| formula | space group | functional | mass density [g/cc] | mean nearest-neighbour distance [angstrom] | a-axis length [angstrom] | c lattice constant [angstrom] | mean first-shell distance ⟨R⟩ for the Pt site [angstrom] |
|---|---|---|---|---|---|---|---|
| Pt4GeSi | P-6m2 | PBEsol | 16.32 | 2.529 | 4.137 | 6.048 | 2.806 |